Calculated properties

compound, symmetry, functional, enthalpy of formation [eV atom⁻¹]
Ta2CTe2, R-3m, rVV10, -0.4